First-principles data

With HSE06 on r2SCAN+rVV10 geometries, we obtain for Se-substituted tetragonal ZrO2 (P42/nmc) with Se on 6.25% of the anion sites (fully relaxed Zr32O60Se4 supercell) (remark: not checked against measurements; the tetragonal cell is distorted, and is tetragonal only on average) a HOMO energy relative to the polar Pca2_1 phase, anion-aligned of 0.25 eV and a CBM relative to the polar Pca21 phase's CBM, anion-aligned of 0.15 eV.
Calculations on t-phase Hf0.25Zr0.75O2 (P42/nmc) with 3.12% Ca (cation-site basis) and 1.56% compensating O vacancies (O-site basis) (cell and ions relaxed to zero stress, single Zr24Hf7CaO63 SQS cell) with HSE06 on r2SCAN+rVV10 geometries (remark: not checked against measurements) yield a HOMO energy relative to the polar Pca2_1 phase, anion-aligned of -0.07 eV and a CBM relative to the polar Pca21 phase's CBM, anion-aligned of 0.44 eV.